First-principles data

| crystal | symmetry | system | method | remark | result |
|---|---|---|---|---|---|
| rock-salt lithium iodide | - | vacancy-mediated iodine self-diffusion, 1+ charge state | r²SCAN | - | migration barrier (one hop, over the shortest distance, 4.26 Å) 0.67 eV |
| MnCN2 | R-3m | (10-14) surface, ending in N over MnC | r²SCAN | - | outer atoms move out from slab middle (N) -0.39 Å |
| Nb5Se4 | I4/m, tetragonal | dilute Sr solute | r²SCAN | it replaces Se | heat of solution at saturation 3.47 eV; change of volume 5.0 Å³ per solute atom |
| germanium (Ge) | - | bismuth–gallium defect pair (Bi_Ge–Ga_Ge) | HSE06 | - | binding energy (positive if they attract) (Fermi level at the valence band's top) 0.44 eV; binding energy (positive if they attract) (Fermi level at mid-gap) 0.44 eV; binding energy (positive if they attract) (Fermi level at the conduction band's bottom) 0.44 eV; binding energy (positive if they attract) (between neutral defects) 1.18 eV |